Computed values

When MgZn5GaAl3O12 [Cm] is calculated with MACE-MPA-0 (machine-learned potential), the G_VRH is 52.07 GPa, the Young's modulus (Voigt–Reuss–Hill average) is 140.8 GPa, the highest Γ-point phonon frequency of the simulation cell is 741.3 cm-1, the ΔE_mix vs. Cm Zn6GaAl3O12 and Cm Mg6GaAl3O12 is -2.027 meV per atom, the Hill-averaged Poisson ratio is 0.352 and the polycrystalline longitudinal sound velocity is 6.951 km/s. We ran PET-OMat-S (machine-learned potential) on Ru2CoRh3 [P3m1] and found that its G_VRH is 146.0 GPa, its Young's modulus (Voigt–Reuss–Hill average) is 364.2 GPa and its highest Γ-point phonon frequency of the simulation cell is 246.0 cm-1. We ran PET-OMat-S (machine-learned potential) on In4GaAlP6 [Pm] and found that its G_VRH is 35.17 GPa, its Young's modulus (Voigt–Reuss–Hill average) is 89.27 GPa, its highest Γ-point phonon frequency of the simulation cell is 399.0 cm-1, its ΔE_mix vs. Pm Ga5AlP6 and Pm In5AlP6 is 9.257 meV per atom, its Hill-averaged Poisson ratio is 0.269 and its calculated Vickers hardness (empirical relation) is 5.310 GPa. We ran MACE-MPA-0 (machine-learned potential) on CoNiCu [P3m1] and found that its G_VRH is 80.06 GPa, its Young's modulus (Voigt–Reuss–Hill average) is 207.9 GPa, its second-order elastic constant C11 is 303.8 GPa, its second-order elastic constant C12 is 122.8 GPa, its second-order elastic constant C13 is 90.79 GPa and its second-order elastic constant C33 is 333.2 GPa. We ran PET-MAD-S 1.6 (machine-learned potential) on CsNaF3 [Pm-3m] and found that its G_VRH is 8.37 GPa, its Young's modulus (Voigt–Reuss–Hill average) is 22.85 GPa, its highest Γ-point phonon frequency of the simulation cell is 332.4 cm-1, its Hill-averaged Poisson ratio is 0.365, its polycrystalline longitudinal sound velocity is 3.148 km/s and its transverse wave speed c_T in a polycrystalline solid is 1.451 km/s. When Nb3V3As2 [R32] is calculated with PET-OMAD-S (machine-learned potential), the G_VRH is 84.98 GPa, the Young's modulus (Voigt–Reuss–Hill average) is 219.2 GPa, the highest Γ-point phonon frequency of the simulation cell is 270.5 cm-1 and the ΔE_mix vs. Pm-3n V3As and Pm-3n Nb3As is 54.15 meV per atom. We ran Stillinger-Weber (force field) on Zn8Se2TeS5 [Pm] and found that its G_VRH is 33.81 GPa, its Young's modulus (Voigt–Reuss–Hill average) is 89.51 GPa, its highest Γ-point phonon frequency of the simulation cell is 444.7 cm-1, its ΔE_mix vs. R3m Zn4SeTe3 and R3m Zn4SeS3 is 23.65 meV per atom, its Hill-averaged Poisson ratio is 0.324 and its polycrystalline longitudinal sound velocity is 5.306 km/s. We ran PET-OMat-S (machine-learned potential) on As2FeAlO6 [R3m] and found that its G_VRH is 32.07 GPa, its Young's modulus (Voigt–Reuss–Hill average) is 85.99 GPa, its highest Γ-point phonon frequency of the simulation cell is 754.0 cm-1, its Hill-averaged Poisson ratio is 0.341, its polycrystalline longitudinal sound velocity is 5.526 km/s and its transverse wave speed c_T in a polycrystalline solid is 2.715 km/s.